Relaxed structures from a DFT study of Be on Al's site next to a vacancy of N in AlN (P63mc)

They can include metastable forms, forms that only their symmetry keeps from distorting, and reference structures, such as a clean host or a free molecule. Many lattices were held, and may come from another functional. Learned potentials proposed many of the starting structures, and made any amorphous part.

A supercell with the defect (79 Al, 1 Be and 79 N atoms), relaxed in r2SCAN:
159
Lattice="-12.4285 0 0 6.2142 -5.3817 9.9579 -1.5536 13.4542 0" pbc="T T T"
Al -12.423 1.79 0.001
Al -9.311 1.783 0
Al -6.216 1.792 0.001
Al -3.107 1.796 0.002
Al -10.877 4.476 0.001
Al -4.671 4.497 0.001
Al -1.559 4.481 0
Al -6.24 7.226 0.01
Al -3.119 7.178 0.002
Al -4.662 9.876 0.006
Al -1.56 9.868 0.002
Al -9.287 12.513 0.008
Al -6.206 12.555 0.005
Al -3.097 12.562 0.004
Be -7.438 10.057 0.156
N -7.74 9.882 1.833
N -10.867 -0.901 1.897
N -7.763 -0.898 1.904
N -4.647 -0.889 1.906
N -1.543 -0.892 1.905
N -9.32 1.795 1.9
N -6.214 1.797 1.902
N -3.104 1.797 1.903
N 0.005 1.796 1.901
N -10.875 4.489 1.899
N -7.772 4.492 1.898
N -4.662 4.488 1.902
N -1.555 4.484 1.9
N -9.323 7.194 1.869
N -6.213 7.179 1.907
N -3.106 7.176 1.903
N -0.003 7.172 1.895
N -10.858 9.857 1.869
N -4.646 9.872 1.907
N -1.545 9.865 1.901
Al -9.282 8.992 2.446
Al -10.872 0.896 2.491
Al -7.767 0.895 2.487
Al -4.658 0.9 2.491
Al -1.549 0.901 2.494
Al -9.324 3.59 2.489
Al -6.218 3.592 2.487
Al -3.109 3.59 2.49
Al -0.001 3.591 2.493
Al -10.874 6.286 2.483
Al -7.769 6.288 2.479
Al -4.661 6.283 2.492
Al -1.555 6.276 2.493
Al -6.214 8.98 2.472
Al -3.1 8.969 2.495
Al 0.01 8.964 2.483
Al -10.866 11.655 2.479
Al -7.759 11.655 2.47
Al -4.651 11.665 2.494
Al -1.546 11.66 2.492
N -9.322 -1.798 4.381
N -6.211 -1.795 4.379
N -3.101 -1.793 4.394
N 0.003 -1.794 4.392
N -7.772 0.896 4.388
N -4.662 0.899 4.393
N -1.553 0.902 4.398
N 1.549 0.899 4.393
N -9.328 3.59 4.391
N -6.22 3.59 4.39
N -3.112 3.588 4.393
N -0.006 3.593 4.394
N -7.771 6.283 4.381
N -4.657 6.279 4.396
N -1.552 6.273 4.394
N 1.556 6.283 4.385
N -9.31 8.976 4.362
N -6.21 8.973 4.381
N -3.1 8.964 4.396
N 0.007 8.967 4.385
Al -7.766 -0.901 4.97
Al -4.661 -0.9 4.973
Al -1.55 -0.895 4.983
Al 1.556 -0.897 4.98
Al -9.325 1.795 4.98
Al -6.221 1.793 4.975
Al -3.11 1.795 4.978
Al 0 1.803 4.992
Al -7.775 4.489 4.975
Al -4.665 4.484 4.976
Al -1.561 4.481 4.991
Al 1.547 4.488 4.986
Al -9.32 7.185 4.97
Al -6.214 7.179 4.972
Al -3.099 7.171 4.992
Al -0.001 7.172 4.986
Al -7.762 9.868 4.972
Al -4.656 9.864 4.977
Al -1.547 9.865 4.981
Al 1.562 9.863 4.971
N -6.211 -3.592 6.875
N -3.101 -3.594 6.88
N 0.003 -3.589 6.882
N 3.108 -3.592 6.874
N -7.771 -0.902 6.873
N -4.663 -0.903 6.875
N -1.554 -0.893 6.884
N 1.551 -0.893 6.881
N -6.224 1.789 6.874
N -3.118 1.789 6.888
N -0.007 1.811 6.895
N 3.1 1.795 6.88
N -7.778 4.486 6.875
N -4.673 4.478 6.886
N -1.584 4.468 6.899
N 1.536 4.486 6.889
N -9.321 7.179 6.872
N -6.211 7.172 6.876
N -3.094 7.162 6.895
N -0.007 7.165 6.888
Al -6.217 -1.798 7.465
Al -3.107 -1.798 7.467
Al -0.001 -1.794 7.47
Al 3.103 -1.796 7.467
Al -7.779 0.892 7.465
Al -4.676 0.888 7.463
Al -1.554 0.902 7.47
Al 1.544 0.905 7.476
Al -6.233 3.58 7.464
Al -3.132 3.575 7.479
Al -0.026 3.607 7.522
Al 3.094 3.59 7.469
Al -1.549 6.249 7.521
Al -7.768 6.28 7.466
Al -4.656 6.277 7.466
Al 1.556 6.281 7.474
Al -6.211 8.966 7.467
Al -3.101 8.959 7.475
Al 0.001 8.963 7.47
Al 3.109 8.97 7.469
N -4.653 -4.494 9.368
N -1.545 -4.509 9.375
N 1.554 -4.485 9.37
N 4.664 -4.481 9.369
N -6.217 -1.798 9.367
N -3.106 -1.798 9.368
N -0.009 -1.788 9.371
N 3.098 -1.791 9.368
N -4.68 0.887 9.361
N -1.574 0.928 9.367
N 1.53 0.915 9.376
N 4.646 0.892 9.366
N -6.231 3.576 9.361
N -0.044 3.647 9.416
N 3.101 3.59 9.369
N -4.639 6.247 9.364
N -1.521 6.213 9.416
N -7.76 6.278 9.367
N 1.569 6.288 9.373
Al -3.141 1.82 9.928
Al -4.654 4.444 9.927
Al -1.562 -0.883 9.957
Al -6.231 1.784 9.955
Al -6.2 7.162 9.956
